Computed values

1. amorphous Al2O3 surface with an OH density of 7.2 nm⁻², reaction O-[C3H9Si]* + WF6 → O-WF5* + [C3H9Si]F at a full inhibitor layer of (dimethylamino)trimethylsilane (bound by SiMe3(NMe2) + H* → SiC3H9* + C2H7N; 2.7 per nm²), less one molecule per cell,, slab cell with a surface area of 1.11 nm²: r2SCAN+rVV10 (remark: one patch of a glass that a learned potential made; the slab has a lower form) transition-state Bader charge of the reacting Si atom 3.00 e
2. bare W(110), reaction SiH3(NSi2H6) → SiH3* + NSi2H6* at a full inhibitor layer of aniline (bound by aniline → C6H6N* + ½ H2; 2.7 per nm²), 1.48 nm² cell: r2SCAN+rVV10 (remark: an unconfirmed saddle; other bonds change too) transition-state Bader charge of the reacting Si atom 1.13 e, transition-state Bader charge of the reacting N atom -2.12 e